{"compound": "gas-phase dissociative electron attachment e⁻ + GaMe2I → GaMeI⁻ + CH3", "method": "r2SCAN-D4//ωB97X-D3(BJ)", "remark": "not checked against measurements", "thermodynamic threshold (T = 0 K) [eV]": 0.92}
{"compound": "dissociative attachment of an electron to the isolated 1:1 tetrahydrofuran adduct of SiF4 to give the SiF4⁻ anion and free THF", "system": "thf: tetrahydrofuran", "method": "r2SCAN-D4//ωB97X-D3(BJ)", "remark": "not checked against measurements", "thermodynamic threshold (T = 0 K) [eV]": 0.48}
{"compound": "fragmentation of an isolated MoO2(OH)2 molecule into MoO2(OH)⁻ and OH upon electron attachment", "method": "ωB97M-V//ωB97X-D3(BJ)", "remark": "not checked against measurements", "thermodynamic threshold (T = 0 K) [eV]": 2.55}
{"compound": "gas-phase dissociative electron attachment e⁻ + Ti(NMe2)(OH) → Ti(OH)⁻ + NMe2", "method": "r2SCAN-D4//ωB97X-D3(BJ)", "remark": "not checked against measurements", "thermodynamic threshold (T = 0 K) [eV]": 2.95}